First-principles data

Formula	Symmetry	Case	Functional	Remark	Result
AuIn₂	Fm3̄m, #225	uniaxial strain ∥ [110]: +1.5%, transverse dimensions constant	optB88-vdW	-	D(E) averaged from about 0.2 eV below to about 0.2 eV above E_F 0.356 states/eV per atom; mean Fermi velocity ⟨v_F⟩ 11.80 10⁵ m/s; elastic strain energy 1.472 meV/atom; axial stress under uniaxial loading (tensile positive) 1.166 GPa
Hf₂S (dihafnium sulfide)	P6₃/mmc, #194	+1.2% isotropic strain within the (101̄0) plane	HSE12s+SOC	doubtful	D(E) averaged from about 0.2 eV below to about 0.2 eV above E_F 0.397 states/eV per atom
LaInTe	P4/nmm	-	PBEsol	-	D(E) averaged from about 0.2 eV below to about 0.2 eV above E_F 0.708 states/eV per atom; G_H 24.72 GPa; isotropic Young's modulus in the Voigt–Reuss–Hill (VRH) scheme 64.26 GPa; C11 93.61 GPa; C12 67.65 GPa; C13 24.20 GPa
CoGeN₂	P6₃/mmc, #194	-	HSE06	-	D(E) averaged from about 0.2 eV below to about 0.2 eV above E_F 0.432 states/eV per atom
Ca2CuZn3	R-3m	-	rVV10	-	D(E) averaged from about 0.2 eV below to about 0.2 eV above E_F 0.568 states/eV per atom
Hf3Si2	P4/mbm	-3% biaxial strain in the (110) plane, other dimensions held	LAK	-	D(E) averaged from about 0.2 eV below to about 0.2 eV above E_F 0.586 states/eV per atom
YScCTe	P3̄m1, #164	in the YScCSe lattice	r2SCAN	-	D(E) averaged from about 0.2 eV below to about 0.2 eV above E_F 0.124 states/eV per atom
MgYAu₂Cd₂	P3̄m1, #164	(0001) plane strained biaxially by +1.5%, remaining dimensions unchanged	MS-PBEl	-	D(E) averaged from about 0.2 eV below to about 0.2 eV above E_F 0.454 states/eV per atom; elastic strain energy 6.623 meV/atom; half-trace of the in-plane stress tensor (compression negative) 3.303 GPa